Computed values

## WMoS₂Se₂, ultrathin sheet, +1.6% uniaxial strain along a shortest lattice vector
GFN1-xTB (tight binding) results
strain energy per atom: 2.199 meV atom⁻¹
uniaxial membrane stress (negative in compression): 1.390 N/m

## Li6NbAsO8 in P2, +1% uniaxial strain along [010]
PET-MAD-S 1.6+D3(BJ) (machine-learned potential) results
strain energy per atom: 0.452 meV atom⁻¹
uniaxial stress σ (positive in tension): 1.587 GPa